Relaxed structures from a DFT study of As on W's site in free-standing monolayer 2H-WS2

They can include metastable forms and reference structures, such as a clean host or a free molecule. Learned potentials proposed many of the starting structures, and made any amorphous part.

A slab (AsS72W35, charge -2, net moment 1 μB), relaxed in rev-vdW-DF2:
108
Lattice="19.0394 0 0 -9.5197 16.4886 0 0 0 19" pbc="T T F"
S 3.169 1.829 7.933
S 6.349 1.831 7.928
S 9.521 1.831 7.926
S 12.692 1.83 7.928
S 15.874 1.824 7.943
S -0.02 1.974 7.899
S -1.594 4.642 7.912
S 1.592 4.623 7.918
S 4.76 4.583 7.928
S 7.934 4.581 7.927
S 11.108 4.58 7.927
S 14.281 4.583 7.928
S -3.173 7.345 7.922
S 3.173 7.341 7.922
S 6.346 7.329 7.926
S 9.521 7.33 7.927
S 12.695 7.329 7.926
S 0.001 7.352 7.921
S -4.746 10.069 7.922
S -1.581 10.08 7.921
S 1.583 10.08 7.921
S 4.748 10.07 7.922
S 7.93 10.076 7.928
S 11.11 10.076 7.928
S -6.299 12.79 7.913
S -3.152 12.814 7.921
S 0.001 12.819 7.921
S 3.155 12.813 7.921
S 6.309 12.798 7.917
S 9.517 12.833 7.942
S -7.819 15.487 7.898
S 7.859 15.53 7.945
S -4.719 15.555 7.918
S -1.575 15.566 7.922
S 1.576 15.565 7.922
S 4.718 15.552 7.917
As 0.218 0.126 9.5
W 4.76 2.749 9.5
W 7.935 2.748 9.5
W 11.107 2.747 9.5
W 14.282 2.747 9.501
W -1.615 2.841 9.5
W 1.606 2.815 9.5
W -3.174 5.526 9.501
W 0 5.532 9.501
W 3.175 5.519 9.5
W 6.347 5.498 9.5
W 9.521 5.497 9.5
W 12.695 5.499 9.501
W -4.756 8.248 9.501
W 4.756 8.246 9.5
W 7.932 8.244 9.5
W 11.109 8.245 9.5
W -1.585 8.258 9.501
W 1.587 8.257 9.5
W -6.321 10.978 9.501
W -3.161 10.987 9.501
W 0.001 10.993 9.5
W 3.163 10.986 9.5
W 6.324 10.979 9.5
W 9.519 10.994 9.5
W -7.87 13.672 9.5
W -4.729 13.723 9.5
W -1.575 13.735 9.5
W 1.577 13.734 9.5
W 4.73 13.723 9.5
W 7.881 13.701 9.5
W -6.278 16.472 9.5
W -3.152 16.478 9.5
W 0 16.484 9.5
W 3.151 16.476 9.5
W 6.286 16.46 9.5
S 3.169 1.829 11.067
S 6.349 1.831 11.072
S 9.521 1.831 11.074
S 12.692 1.83 11.073
S 15.874 1.824 11.058
S -0.02 1.973 11.101
S -1.594 4.642 11.089
S 1.592 4.623 11.082
S 4.76 4.583 11.073
S 7.934 4.58 11.074
S 11.108 4.58 11.073
S 14.281 4.583 11.073
S -3.173 7.345 11.079
S 3.173 7.34 11.078
S 6.346 7.329 11.074
S 9.521 7.33 11.073
S 12.695 7.329 11.075
S 0.002 7.352 11.08
S -4.746 10.069 11.079
S -1.581 10.08 11.08
S 1.583 10.08 11.08
S 4.748 10.07 11.079
S 7.93 10.076 11.073
S 11.11 10.076 11.073
S -6.299 12.79 11.088
S -3.152 12.814 11.079
S 0.001 12.82 11.08
S 3.155 12.813 11.079
S 6.309 12.798 11.083
S 9.517 12.833 11.059
S -7.819 15.488 11.102
S 7.858 15.529 11.058
S -4.719 15.556 11.082
S -1.575 15.566 11.078
S 1.576 15.565 11.079
S 4.717 15.552 11.084
